DFT results

Task: estimate the LAK result for ordered In₀.₂₅Ga₀.₇₅P in R3m.
Answer: m_e* 0.21 m0

Q: What does GGA-PBE give for RbOH in Cmcm (+1.5% shear strain between [010] and [001])?
A: The m_e* is 0.48 m0.

Task: estimate the SCAN result for La4Zr3O12 in R-3.
Answer: m_e* 1.88 m0

Task: estimate the RPBE result for SnWO₅ in Pm.
Answer: m_e* 0.66 m0

Task: estimate the GGA-PBE result for MgS in P6₃mc (uniaxial strain ε = -1.5% along [1-100]).
Answer: m_e* 0.26 m0

Q: What does GGA-PBEsol give for MgCd₅S₆ in P31m (uniaxial strain ε = +1% along [0001])?
A: The m_e* is 0.15 m0.

Q: What does GGA-PBEsol give for Cs₂LiVS₄ in Fddd?
A: The m_e* is 1.50 m0.

Q: What does LDA give for ScZnInO4 in R3m (+3% shear strain between [0001] and [1-100])?
A: The m_e* is 0.26 m0.

Q: What does r²SCAN give for SnGeSiO₆ in P2?
A: The m_e* is 0.50 m0.

Task: estimate the GGA-PBEsol result for ordered Na₀.₅Li₀.₅BiO₃ in R3 (in the NaLiNb₂O₆ lattice).
Answer: m_e* 0.45 m0

Q: What does GGA-PBEsol give for YLuO₃ in R32?
A: The m_e* is 0.41 m0.

Task: estimate the PBE+D3(BJ) result for montroydite (HgO).
Answer: m_e* 1.17 m0

Q: What does AM05 give for 33R-SiC in R3m?
A: The m_e* is 0.48 m0.
Experiment gives SiC (phase not stated) an electron mass of 0.6 m_e.

Task: estimate the GGA-PBEsol result for SnGeO4 in P321 (at 0.5 GPa).
Answer: m_e* 0.41 m0

Task: estimate the GGA-PBE result for Ba₂SrTi₃O₉ in Pmm2.
Answer: m_e* 0.65 m0

Q: What does PBEsol+D3(BJ) give for ordered MgSn₀.₅Si₀.₅O₃ in R3 (+1.5% isotropic strain within the (0001) plane)?
A: The m_e* is 0.37 m0.

Task: estimate the optB88-vdW result for ordered Hf₀.₂₅Ti₀.₇₅O₂ in C2/m (remark: doubtful).
Answer: m_e* 0.94 m0

Task: estimate the GGA-PBEsol result for ordered PbHf₀.₅Ti₀.₅O₃ in Pmm2 (remark: doubtful).
Answer: m_e* 1.02 m0

Q: What does GGA-PBEsol give for In₂Al₅AsSb₄P₂ in Cm?
A: The m_e* is 0.10 m0.

Q: What does GGA-PBEsol give for ordered Sn₀.₅Si₀.₅O₂ in P2₁ (uniaxial strain ε = +3.6% along [100])?
A: The m_e* is 0.54 m0.

Task: estimate the r2SCAN+rVV10 result for LuBiAl₂O₆ in P4/mmm.
Answer: m_e* 0.35 m0

Q: What does PBEsol+U give for Pb₂TiSnO₆ in R3m (in the Pb₂ZrSnO₆ lattice)?
A: The m_e* is 0.55 m0.

Q: What does GGA-PBE give for Si₂CO₆ in C2 (+2% strain along [010], no Poisson relaxation)?
A: The m_e* is 0.54 m0.

Q: What does r²SCAN give for Ba₃Ti₂ZrO₉ in Cmmm (-0.8% isotropic strain within the (001) plane)?
A: The m_e* is 0.69 m0.

Q: What does GGA-PBEsol give for CaMgPt3O8 in R3m?
A: The m_e* is 1.10 m0.

Task: estimate the LDA result for ordered Hf₀.₇₅Zr₀.₂₅O₂ in C2/m.
Answer: m_e* 0.75 m0

Task: estimate the LDA result for KPCO in R3m.
Answer: m_e* 0.75 m0

Q: What does GFN1-xTB (tight binding) give for ZrSi₅N₈ in I-4?
A: The m_e* is 4.13 m0.

Q: What does GGA-PBE give for Al₆P₂As₃Sb in Cm (+1.6% strain along [001], no Poisson relaxation)?
A: The m_e* is 0.16 m0.

Q: What does GGA-PBEsol give for InSbOF₅ in C2/m?
A: The m_e* is 0.38 m0.

Task: estimate the vdW-DF2 result for ordered Cd₀.₂₅Zn₀.₇₅O in Amm2 (-1% isotropic strain within the (001) plane).
Answer: m_e* 0.09 m0

Task: estimate the LDA result for a nanosheet of ordered GaTe₀.₂₅Se₀.₂₅S₀.₅ (biaxially strained in plane by +2%).
Answer: m_e* 0.18 m0